α-cristobalite SiO2(101) with 4.9 single silanols per nm², reaction O-Zr(NEtMe)3* + H2O → O-Zr(NEtMe)2(OH)* + HNEtMe (co-reactant's ligand exchange; following O-H* + Zr(NEtMe)4 → O-Zr(NEtMe)3* + HNEtMe; the grafted Zr is bonded to one O and one OH of the surface), 1.63 nm² cell by r²SCAN+rVV10 (remark: not checked against measurements) → adsorption energy before reaction (negative if bound) -0.79 eV, reaction energy (from the separated reactants to the separated products) -0.63 eV